Computed values

With HSE06, we obtain for PtCu<sub>2</sub>Ga (P4/mmm, no. 123) an elastic stiffness coefficient c<sub>13</sub> of 132.3 GPa, an elastic stiffness coefficient c<sub>33</sub> of 197.7 GPa, an elastic stiffness coefficient c<sub>44</sub> of 65.56 GPa, a ν<sub>VRH</sub> of 0.361, a polycrystalline longitudinal elastic wave velocity v<sub>l</sub> of 4.339 km s⁻¹ and a polycrystalline transverse sound velocity of 2.021 km s⁻¹.

With HSE06, we obtain for HfRh2Pt (P4/mmm) an elastic stiffness coefficient c<sub>13</sub> of 178.8 GPa, an elastic stiffness coefficient c<sub>33</sub> of 394.3 GPa, an elastic stiffness coefficient c<sub>44</sub> of 174.4 GPa, a ν<sub>VRH</sub> of 0.257, a polycrystalline longitudinal elastic wave velocity v<sub>l</sub> of 5.290 km s⁻¹ and a polycrystalline transverse sound velocity of 3.023 km s⁻¹.